Task: estimate the rev-vdW-DF2 result for the reaction NiCp(NO)* → Ni(cyclo[CCHCHCHCH])(NO)* + H* on Al/Ni-terminated NiAl(110) precovered with 10.7 H per nm² (0.94 nm² cell) (remark: the barrier may be too high, as the path starts above the reactants' lowest state; the layer rearranges into a higher form than its reference, and a lower one may exist).
Answer: transition-state C–H bond length for the bond being broken 1.87 Å, imaginary frequency of the transition state (magnitude, rigid slab) 42 cm⁻¹, net Bader charge of the adsorbate at the transition state -2.19 e and ZPE correction to the forward barrier -0.15 eV

Task: estimate the r2SCAN ΔSCF result for Au on Ga's site in β-Ga2O3 (space group C2/m) (charge -2, on the Ga site with 6 O at 1.94 to 2.07 Å, atom: O with 2 Ga at 1.86 to 1.88 Å and 1 Au at 2.04 Å, 2.0 Å from the defect) (remark: such values missed their lab check).
Answer: O 1s BE shift referenced to the same crystallographic site in the pristine host -0.96 eV, O 1s binding energy minus its site-averaged value in the defect-free lattice -1.19 eV, initial-state term of ΔEB(O 1s) (defective minus perfect crystal, same site) -0.63 eV and final-state term of the O 1s CLS (referenced to the equivalent site in the defect-free bulk) -0.33 eV

Task: estimate the r2SCAN with semicore states result for a Zn atom (bonded to 5 O at 1.96 to 2.32 Å) in amorphous 2:1:1 indium-gallium-zinc oxide (quenched structure 8, no defects) (remark: such values missed their lab check; a learned potential made the glass).
Answer: C_Q (e²qQ/h) of ⁶⁷Zn 31.3 MHz

Q: What does r2SCAN+rVV10 give for o-Hf₀.₅Zr₀.₅O₂ (Pca2₁, polar) with 3.12% of O sites vacant and uncompensated ((111) film, +2% biaxial strain, Hf₁₆Zr₁₆O₆₂ SQS cell, homogeneous polarization switching with polar and spacer layers interchanged) (remark: another path to the same state is lower)?
A: The transition-state volume per cation is 35.50 Å^3 and the calculated electronic band gap (at the transition state) is 1.40 eV.

Task: estimate the PBE0-D3(BJ)/SMD//B3LYP-D4 with no outer waters result for the aqueous conversion of [Pb(C4H3O6)(H2O)]⁻ (distorted seesaw, singlet, ligand bound by 1 alcohol O, 1 alcohol OH and 1 carboxyl O, protonated at coordinated alcohol O) to [Pb(C4H4O6)(OH)]⁻ (trigonal pyramidal, singlet, ligand bound by 2 carboxyl O, protonated at alcohol O ×2) (balanced by liquid water; ligand, in any protonation state: L-tartrate) (remark: not checked against measurements).
Answer: standard Gibbs energy change (ΔG°, 25 °C) 13.6 kJ mol⁻¹

Q: What does optB86b-vdW on r2SCAN geometries give for vacancy-mediated Zn diffusion in PtAl₂ (space group Fm3̄m) (substitutional on the Al site, paired with V_Al) (remark: not checked against measurements; activation energies built on it missed their lab check)?
A: The activation energy for migration in three dimensions is 0.90 eV and the highest transition-state energy among the impurity hops, referenced to the ground-state impurity–vacancy complex is 0.62 eV.

Task: estimate the LAK on r2SCAN geometries result for an O atom (bonded to 3 In; to 4 In without the defect; 3.02 Å from the defect) at an O vacancy (charge 0; the missing O was bonded to 3 In; nearest metals In at 1.5 Å, In at 1.9 Å, In at 2.7 Å, In at 2.8 Å and Zn at 2.9 Å) in amorphous oxide of In and Zn in the atomic ratio 5:1 (remark: such values missed their lab check; a learned potential made the glass).
Answer: ¹⁷O quadrupole coupling C_Q (eQV_zz/h) 1.86 MHz

Q: What does optB88-vdW//rev-vdW-DF2 give for Ni(iPr-amd)2 adsorbed on Al-terminated Ni2Al3(10-11) (iPr-amd: N,N'-diisopropylacetamidinate) (remark: the same calculation in rev-vdW-DF2 missed its lab check on binding energies; some starts fell apart, so it may be short-lived)?
A: The adsorption free energy in the harmonic approximation at 200 °C and 10 Pa is -3.58 eV, the adsorption free energy in the harmonic approximation at 300 °C and 10 Pa is -3.20 eV and the adsorption free energy in the harmonic approximation at 400 °C and 10 Pa is -2.82 eV.

Task: estimate the PBEsol on HSE06 geometries result for Al_{Zr}-La_{Zr} in monoclinic ZrO₂ (charge -1, spin 1/2, about C1 symmetry, nucleus: Zr with 7 O at 2.08 to 2.22 Å, 3.1 Å from the atom with the most spin) (remark: this charge is never the stable one; the isotropic part is numerically unsure by about 3 MHz; the isotropic part lacks core polarization).
Answer: isotropic hyperfine parameter a for zirconium-91 5.22 MHz

Task: estimate the r2SCAN+rVV10 result for a free-standing (112) film of 10 cation layers cut from tetragonal (P42/nmc) HfO2 (indexed on a 3.6 × 3.6 × 5.2 Å cell, bare) (remark: not checked against measurements; it may have no barrier to the lower form; only metastable).
Answer: CN_eff (cation layer 2 from the surface, two-face average) 5.9

Task: estimate the r2SCAN+rVV10//rev-vdW-DF2 result for the reaction CH3CH2OH* + O* → CH3CH2O* + OH* on Mo(110) precovered with 10.7 O per nm² (1.12 nm² cell) (remark: the same calculation in rev-vdW-DF2 missed its lab check on clean surfaces' barriers; the layer has a lower arrangement that the search missed; the layer rearranges into a higher form than its reference, and a lower one may exist).
Answer: Ea relative to separately adsorbed reactants 0.69 eV, reverse activation barrier from the separately adsorbed products 1.43 eV and change in transition-state energy from the clean surface, with both energies relative to the gas 0.77 eV

Q: What does r2SCAN+rVV10 give for a single Mo adatom at an A step (with a square microfacet) of Al(111) (remark: this method missed its lab check on metal adatoms; the adatom is metastable, as it's lower once it enters or rearranges the surface)?
A: The step-foot adsorption energy, E_ads = E(slab+atom) − E(slab) − E(atom) is -4.140 eV.

Task: estimate the BEEF-vdW on rev-vdW-DF2 geometries result for an ordered monolayer of the sulfonic acid C4H10O3S (R-SO3H → RSO3* + H*, R = butyl, H* on a surface anion) on bare rutile SnO₂(110) (coverage 2.33 molecules nm⁻², 1 per surface cell) (remark: not checked against measurements; sensitive to the slab's thickness).
Answer: energy of reaction per attached molecule starting from the unfunctionalised substrate and the gas (negative if downhill) -2.76 eV

Task: estimate the LAK on r2SCAN geometries result for an O atom (bonded to 1 In, 1 Ga and 2 Zn; 3.69 Å from the defect) at interstitial H (charge -1; as H on metal; nearest metals Ga at 1.7 Å, Ga at 1.8 Å, Ga at 2.7 Å, Ga at 2.9 Å and Zn at 3.2 Å) in amorphous In-Ga-Zn oxide (In:Ga:Zn = 1:4:1) (remark: such values missed their lab check; a learned potential made the glass; usually not the lowest form at this charge).
Answer: ¹⁷O quadrupole coupling C_Q (eQV_zz/h) 2.90 MHz

Task: estimate the r2SCAN+rVV10 on rescaled rev-vdW-DF2 geometries result for Zr replacing one Ni atom in the topmost atomic layer of the Ni-terminated (100) surface of δ-Ni₂Si (b < a < c setting) (remark: the same calculation in rev-vdW-DF2 missed its lab check on pure metals).
Answer: segregation energy E_seg with respect to the same type of site at a depth of 4.4 Å (negative if this site is favoured) -1.11 eV

Task: estimate the r²SCAN result for an O atom (bonded to 2 Ga and 1 Zn; 2.94 Å from the defect) at interstitial H (charge +1; as a hydroxyl; nearest metals Zn at 2.3 Å, Ga at 2.6 Å, Ga at 2.6 Å, Zn at 2.6 Å and Zn at 2.7 Å) in amorphous oxide of Ga and Zn in the atomic ratio 1:1 (remark: such values missed their lab check; a learned potential made the glass).
Answer: ¹⁷O quadrupole coupling C_Q (eQV_zz/h) 5.62 MHz and η (EFG) 0.43

Task: estimate the r2SCAN+rVV10 result for an individual Na atom on the (0001) surface of Ru (remark: this method missed its lab check on barriers; the program warned about an electronic state).
Answer: hopping barrier along the easiest diffusion direction 0.009 eV

Task: estimate the HSE06 + a hydrogenic model with r2SCAN's band mass result for Ga_{Zn} in ordered Mg₀.₂₅Zn₀.₇₅Se (space group P4̄3m) (ordered alloy) (remark: the host's gap may be too narrow; this method missed its lab check).
Answer: charge-state transition level (+1/0) referenced to the VBM 2.61 eV and charge-state transition level (+1/0) under the CBM 0.03 eV

Q: What does RPBE on r2SCAN geometries give for Sbᵢ in Ti₃SiC₂ (space group P6₃/mmc) (remark: not checked against measurements; it pushes an atom of Si off its site)?
A: The solution energy of Sb relative to bulk Sb is 1.54 eV.

Q: What does binary-encounter-Bethe (BEB) theory on G0W0 levels//ωB97X-D3(BJ) give for gaseous RuO2F (name: fluorodioxoruthenium) (remark: not checked against measurements)?
A: The maximum total electron-impact ionization cross section is 8.71 Å² and the electron energy at the ionization cross section maximum is 100 eV.

Task: estimate the rev-vdW-DF2 result for the band of the skeletal bend at C bonded to Mo and O (mixed with the skeletal bend at Mo bonded to five C and four W; 4 modes per cell) at the reacting site after the step Mo(CO)6 → Mo(CO)5* + CO* on pristine W(110) (simulation cell of 1.1 nm²) (remark: not checked against measurements; the product may have lower forms).
Answer: infrared intensity per cell for polarization perpendicular to the surface 19 km/mol

Task: estimate the LAK on r2SCAN geometries result for an O atom (bonded to 4 Zn; 2.93 Å from the defect) at an O vacancy holding two H (charge 0; as two H on metals; the missing O was bonded to 4 Zn; nearest metals Zn at 1.9 Å, Zn at 1.9 Å, Zn at 2.3 Å, Zn at 2.4 Å and Zn at 3.1 Å) in amorphous oxide of In and Zn in the atomic ratio 1:5 (remark: such values missed their lab check; a learned potential made the glass).
Answer: ¹⁷O quadrupole coupling C_Q (eQV_zz/h) 1.98 MHz

Task: estimate the r²SCAN result for an unsupported nanowire of diameter 0.94 nm with its axis along [100], made of OsSi (space group Pm3̄m) (16 atoms/cell, cell formula Os₈Si₈) (remark: magnetic here, unlike the bulk, perhaps spuriously; functionals differ widely on its moments; its moments gain little, and may vanish with more k-points).
Answer: Fermi-level DOS per atom 0.508 states/(eV atom)

Task: estimate the rev-vdW-DF2//r2SCAN+rVV10 result for the reaction NH3 → NH2* + H* (dissociative adsorption) on bare Co(0001) (0.84 nm² cell) (remark: r2SCAN+rVV10 missed its lab check on barriers).
Answer: Ea (relative to the adsorbed state) 1.17 eV, ETS relative to separated reactants 0.28 eV and ΔE‡_rev 1.06 eV